Calculated properties

| Crystal | System | Method | Remark | Net Ir growth per cycle (100 °C) [atoms/nm²] |
|---|---|---|---|---|
| three-step thermal ALD of Ir on Ir(211) with CpIr(η4-C4H6), O2 and H2 dosed in that order | doses: 10 Pa for 2 s then 100 Pa for 10 s then 100 Pa for 10 s, with 5 s purges | a mean-field microkinetic model on optB88-vdW//rev-vdW-DF2 (worse than guessing on published processes) | this model missed its lab check; every site acts as a step edge in the model; the precursor already loosens a ligand as it lands; the model has no sink for the precursor's carbon, so any that stays limits growth; no growth of Ir; that may be false, as this functional puts deposition too far uphill | 0.032 |